compound  symmetry  functional  result
BAlPSb  Fmm2  DFT (r2SCAN)  ΔE_f 0.0 eV per atom
rock-salt tin selenide  -  DFT (PBEsol)  total-energy difference E − E_I4/mmm -56.35 meV atom⁻¹